Simulation summary

r²SCAN run on ordered Mg0.25Zn0.75S0.5Se0.5 (#166), at the lattice parameters of MgCd3S2Se2 (remark: without LO-TO splitting) finished: top optical phonon = 262 cm⁻¹
EAM (force field) run on B20 PtAl (P213), -0.8% biaxial strain in the (111) plane (remark: without LO-TO splitting) finished: top optical phonon = 311 cm⁻¹
r²SCAN run on Sc3Zn2Ga (#164), (0001) biaxial strain, ε = -0.8% (remark: without LO-TO splitting) finished: top optical phonon = 244 cm⁻¹
r²SCAN run on BaCu2S2 (#141) (remark: without LO-TO splitting) finished: top optical phonon = 394 cm⁻¹
r²SCAN run on CoNi5 (P4/mmm), -1.6% uniaxial strain along [110] (remark: without LO-TO splitting) finished: top optical phonon = 296 cm⁻¹
r²SCAN run on BaMgAlSn2 (I-4m2), +1.5% shear strain between [001] and [100] (remark: without LO-TO splitting) finished: top optical phonon = 245 cm⁻¹
DFT-LDA run on CsCl-type CoZr (remark: not the ground state; without LO-TO splitting) finished: top optical phonon = 185 cm⁻¹
r²SCAN run on Li2NaInCl6 (R3), -1.6% biaxial strain in the (10-10) plane (remark: without LO-TO splitting) finished: top optical phonon = 291 cm⁻¹
r²SCAN run on Ru5Ni (#187) (remark: without LO-TO splitting) finished: top optical phonon = 267 cm⁻¹
optPBE-vdW run on Pt3Al (#225) (remark: without LO-TO splitting) finished: top optical phonon = 187 cm⁻¹
DFT-LDA run on CuPbBi (#216), under 3 GPa (remark: without LO-TO splitting) finished: top optical phonon = 119 cm⁻¹
GGA-PBEsol run on MgNb2O5 (Cmcm), on the lattice of MgTi2O5 (remark: without LO-TO splitting) finished: top optical phonon = 903 cm⁻¹
GGA-PBEsol run on KB3S5 (P1) (remark: without LO-TO splitting) finished: top optical phonon = 960 cm⁻¹
r²SCAN run on TiNi2Si2 (#139) (remark: without LO-TO splitting) finished: top optical phonon = 554 cm⁻¹
HSE run on CdIn2SiN4 (I-42m), at 5 GPa (remark: without LO-TO splitting) finished: top optical phonon = 827 cm⁻¹
HSE run on lithium nitride (#221) (remark: without LO-TO splitting) finished: top optical phonon = 688 cm⁻¹
GGA-PBEsol run on ordered Cd0.8Hg0.2S0.6Te0.4 (#160), +4.5% shear deformation between [11-20] and [1-100] (remark: without LO-TO splitting) finished: top optical phonon = 284 cm⁻¹
DFT-LDA run on PbSiGe2 (#12) (remark: without LO-TO splitting) finished: top optical phonon = 381 cm⁻¹
Stillinger-Weber (force field) run on ordered Hg0.4Cd0.6S0.8Se0.2 (#160), (0001) biaxial strain, ε = +2% (remark: without LO-TO splitting) finished: top optical phonon = 365 cm⁻¹
MACE-MPA-0 (machine-learned potential) run on CuInSb (#129) (remark: without LO-TO splitting) finished: top optical phonon = 111 cm⁻¹
GGA-PBEsol run on Ag2ZnSiS4 (Pmn21), -1% biaxial strain in the (001) plane (remark: without LO-TO splitting) finished: top optical phonon = 525 cm⁻¹
HISS run on ZrTa2C (#65), (001) biaxial strain, ε = -1% (remark: without LO-TO splitting) finished: top optical phonon = 777 cm⁻¹
PET-OMat-S (machine-learned potential) run on Pb2Zn5S5Te2 (#160), at the lattice parameters of Cd2Zn5S5Te2 (remark: without LO-TO splitting) finished: top optical phonon = 359 cm⁻¹
MACE-MPA-0 (machine-learned potential) run on CdGaAsO (#160) (remark: without LO-TO splitting) finished: top optical phonon = 472 cm⁻¹
HSE run on BaRuAs (#129), (001) biaxial strain, ε = -2% (remark: without LO-TO splitting) finished: top optical phonon = 292 cm⁻¹
PET-OMat-S (machine-learned potential) run on HfVGe2 (Imm2) (remark: without LO-TO splitting) finished: top optical phonon = 293 cm⁻¹
HSE run on Pt2CdGa2 (#164) (remark: without LO-TO splitting) finished: top optical phonon = 220 cm⁻¹
GGA-PBEsol run on SrCd4 (#139), at the lattice parameters of SrIn4 (remark: without LO-TO splitting) finished: top optical phonon = 128 cm⁻¹
r²SCAN run on K3TaS2Se2 (Fmm2), on the lattice of Rb3TaS2Se2 (remark: without LO-TO splitting) finished: top optical phonon = 426 cm⁻¹
PET-MAD-S 1.6 (machine-learned potential) run on ordered Sc1.5In0.5YN3 (#47) (remark: without LO-TO splitting) finished: top optical phonon = 626 cm⁻¹
PET-OMat-S (machine-learned potential) run on Au4ZnGe2 (#123) (remark: without LO-TO splitting) finished: top optical phonon = 151 cm⁻¹
MACE-MPA-0 (machine-learned potential) run on B2 cobalt aluminide, (111) biaxial strain, ε = +1% (remark: without LO-TO splitting) finished: top optical phonon = 291 cm⁻¹